Calculated properties

According to PW91, L12 LiAu<sub>3</sub> (remark: doubtful) has a mean density of states in a window of roughly ±0.2 eV centred on E<sub>F</sub> of 0.249 states/eV per atom.
According to revTPSS, GaIn<sub>3</sub>Sb<sub>4</sub> in P-43m has a V/N of 33.5 Å³/atom.
At the PET-MAD-S 1.6 (machine-learned potential) level, Al<sub>3</sub>Lu in P6<sub>3</sub>/mmc shows a V/N of 18.4 Å³/atom.
Experiment gives GaSb (F-43m) a formation enthalpy of -41.8 kJ/mol (298 K). According to PBEsol, 2H-GaSb has a formation enthalpy of -0.11 eV/atom.
Measurements on Si (Fd-3m) find a = 5.431 Å (diamond cubic, 300 K) and a density of 2.3 g/cm³ (bulk). According to r2SCAN, diamond cubic Si in Fd-3m has an a-axis length of 5.449 Å, a calculated density of 2.306 g/cm3, an average distance from each atom to its closest neighbor of 2.360 Å and a minimum interatomic distance excluding H atoms of 2.360 Å.
According to optB88-vdW, ZnCd<sub>4</sub>S<sub>2</sub>Se<sub>3</sub> (100) in Imm2 (8.3-Å-thick slab) has an E<sub>vac</sub> − E<sub>CBM</sub> of 4.27 eV.
At the PBE level, the (110) surface of Ba2ZnMoO6 in Fm-3m (8.7 Å film) shows a γ<sub>surf</sub> of 0.71 J/m².
At the r²SCAN+D3(BJ) level, B2NP in Cm shows an a-axis length of 5.739 Å, a lattice parameter b of 2.758 Å, a c-axis length of 4.951 Å, a calculated density of 2.882 g/cm3, an average distance from each atom to its closest neighbor of 1.612 Å and a mean bond length at the P site for 4-fold coordination of 1.917 Å.
At the r²SCAN+D3(BJ) level, In at the Zn position (InZn) (site 2 of 2) in 4H-ZnS (doped with 6.25% indium) (remark: doubtful: the moment doesn't fit the electron count, so bands are partly filled on this k-mesh) shows a total spin magnetic moment of the cell of 0.688 Bohr magnetons and a largest on-site spin moment of 0.128 Bohr magnetons.
At the rSCAN level, MoNbB<sub>4</sub> in Immm (remark: doubtful: it includes the strain energy of another functional's geometry) shows a ΔE<sub>mix</sub> vs. P6/mmm NbB<sub>2</sub> and P6/mmm MoB<sub>2</sub> of 2.395 meV/atom.
At the PET-OMat-S (machine-learned potential) level, Co<sub>4</sub>PdNiS<sub>8</sub> in F-43m shows a formation enthalpy of -0.43 eV/atom.
At the PBE level, As at the Te position (AsTe) in Ca<sub>3</sub>CTe in Pm-3m (doped with 25% arsenic) shows a calculated energy of the lowest unoccupied state relative to the highest occupied state of 0.000 eV.
According to PBEsol, NbTiHfN<sub>3</sub> (010) in Imm2 (6.5-Å-thick slab) has a mean density of states in a window of roughly ±0.2 eV centred on E<sub>F</sub> of 0.351 states/eV per atom.
According to MACE-MPA-0 (machine-learned potential), a neutral N vacancy defect (VN) (site 3 of 4) in AlGa<sub>3</sub>N<sub>4</sub> in Pm (32-atom cell, μ<sub>i</sub> = μ<sub>i</sub>(pure element)) has a formation enthalpy of 3.93 eV.
According to PBE, a sheet of NaAgBi2Cl8 (remark: doubtful: it includes the strain energy of another functional's geometry) has an E<sub>mix</sub> (reference: AgBiCl<sub>4</sub> and NaBiCl<sub>4</sub> sheets of the same type) of -0.611 meV/atom.
According to Stillinger-Weber (force field), Zn<sub>3</sub>CdS<sub>2</sub>Se<sub>2</sub> in P3m1 has a V/N of 22.4 Å³/atom.